Crystal, System, Functional, Remark, Most stable defect charge state with the Fermi energy at the amorphous InGaZnO4 valence-band edge [e], Equilibrium charge state at E_F = E_C in a-InGaZnO4 [e]
"substitutional indium (In_Si) near the interface in an amorphous SiO2-on-InGaZnO4 stack, both layers amorphous", "within a-SiO2, 1.4 Å beyond interface 1, first shell of 4 O", HSE, one site in one model; shallow levels aren't counted, 1, -1
Mg on Ga's site near the interface of amorphous Al2O3 on amorphous InGaZnO4, "0.2 Å into the amorphous InGaZnO4 from interface 2, at a site bonded to 5 O", TASK, one site in one model; shallow levels aren't counted, 1, -1
"substitutional zinc (Zn_Hf) near the interface in an amorphous HfO2-on-InGaZnO4 stack, both layers amorphous", "within a-HfO2, 2.6 Å beyond interface 2, first shell of 6 O", r²SCAN, one site in one model; shallow levels aren't counted; includes a wider rearrangement of the stack, 1, -2